Calculated properties

surface step N2H4* + O* → NH2NH* + OH* on an Ru(0001) slab carrying 11.8 preadsorbed O atoms per nm², cell cross-section 1.02 nm^2 by rev-vdW-DF2 (remark: this method missed its lab check on clean surfaces' barriers; the barrier may be too low, as DFT didn't follow the whole path) → activation barrier from the separately adsorbed reactants 0.87 eV, reverse activation barrier from the separately adsorbed products 1.18 eV, energy of the transition state less that on the clean surface, both relative to the gas 1.78 eV
the reaction CH3CHC(O)CHCCC* + O* → CH2CHC(O)CHCCC* + OH* on Ir(211) by optB88-vdW//rev-vdW-DF2 (remark: the same calculation in rev-vdW-DF2 missed its lab check) → activation barrier from the separately adsorbed reactants 1.97 eV
reaction SiCl* + H* → HCl* + Si* on Si-terminated C49-TiSi2(021) (axes a < c < b) by r²SCAN+rVV10//rev-vdW-DF2 (remark: the same calculation in rev-vdW-DF2 missed its lab check) → activation barrier from the separately adsorbed reactants 1.95 eV
reaction Mo(CH3)Cp2Cl* + H* → MoCp2Cl* + CH4* on Mo(110) by rev-vdW-DF2 (remark: this method missed its lab check; the barrier may be far too high, as the path may not begin at the reactant's lowest pose) → activation barrier from the separately adsorbed reactants 2.23 eV
the reaction Rh(acac)2* + H* → Rh(acac)* + Hacac* on Rh(111), Hacac: acetylacetone (enol), acac: acetylacetonate by optB88-vdW//rev-vdW-DF2 (remark: the same calculation in rev-vdW-DF2 missed its lab check; only an estimate, as no saddle converged) → activation barrier from the separately adsorbed reactants 1.56 eV
Al(CH3)2(a) + WF6(a) → Al(CH3)2F(a) + WF5(a) on a W(110) surface by optB88-vdW//rev-vdW-DF2 (remark: the same calculation in rev-vdW-DF2 missed its lab check; an adsorbed state has a lower form, perhaps behind a barrier; only an estimate, as no saddle converged; the top lies below the separated reactants or products) → activation barrier from the separately adsorbed reactants -0.07 eV
Si2H6* + Cl* → SiH3SiH2* + HCl* on the Si-terminated (10-11) surface of hexagonal MoSi2 by r²SCAN+rVV10//rev-vdW-DF2 (remark: the same calculation in rev-vdW-DF2 missed its lab check) → activation barrier from the separately adsorbed reactants 1.81 eV
conversion of surface-bound cyclo[CH2CH2CHCHCH2CHCHCH] to cyclo[CH2CHCHCH2CHCHCHCH] by O adatoms, with OH* as co-product, on Cu(111) by rev-vdW-DF2 (remark: this method missed its lab check) → activation barrier from the separately adsorbed reactants 0.56 eV
the reaction Al(C2H5)2* + RuF5* → Al(C2H5)2F* + RuF4* on Al-terminated RuAl(100) by r²SCAN+rVV10//rev-vdW-DF2 (remark: the same calculation in rev-vdW-DF2 missed its lab check; a lower minimum lies just before the saddle) → activation barrier from the separately adsorbed reactants 0.38 eV
elementary step *H2 + *Cl → *HCl + *H on the Si-terminated (011) surface of IrSi (lattice parameters b < a < c) by r²SCAN+rVV10//rev-vdW-DF2 (remark: the same calculation in rev-vdW-DF2 missed its lab check) → activation barrier from the separately adsorbed reactants 0.92 eV
step in which adsorbed RhF6 and adsorbed H react to give adsorbed RhF5 and adsorbed HF on Al/Rh-terminated RhAl(110) by rev-vdW-DF2 (remark: this method missed its lab check; the surface itself rearranges; only an estimate, as no saddle converged; the top lies below the separated reactants or products) → activation barrier from the separately adsorbed reactants -0.87 eV